Task: estimate the r²SCAN result for the neutral Zr_La defect in La₂ZrPd₉ (P4/mmm) (24-atom supercell).
Answer: average DOS within approximately ±0.4 eV of the Fermi level 0.167 states/eV per atom